Computed values

At the PBEsol level, an ultrathin sheet of In5GaS6 (remark: doubtful) shows an electron affinity of 4.49 eV.
At the PBE level, the (010) surface of orthorhombic HfSiO4 in No. 65 (slab thickness = 12.9 Å) shows an electron affinity of 5.49 eV.